{"compound": "thermal ALD recipe for PtSi (pulse order: Pt(CH3)2(CO)2, SiHCl3, H2) on PtSi(011) with Si surface termination (b < a < c cell)", "system": "doses: 10 Pa for 2 s then 100 Pa for 10 s then 100 Pa for 10 s, with 5 s purges", "method": "a mean-field microkinetic model on r2SCAN+rVV10//rev-vdW-DF2 (worse than guessing on published processes)", "remark": "this model missed its lab check; growth from the precursor alone may be false; the model has no sink for the precursor's carbon, so any that stays limits growth; saturation is unsure, as dense layers rebuild the surface; unlimited, CVD-like growth from an endless supply of gas, off the film's composition, with solid C favoured", "net GPC (Pt, 300 °C) [atoms/nm²]": 2.8, "net GPC (Si, 300 °C) [atoms/nm²]": 0.00, "net GPC (Pt, 400 °C) [atoms/nm²]": 14, "net GPC (Si, 400 °C) [atoms/nm²]": 0.010}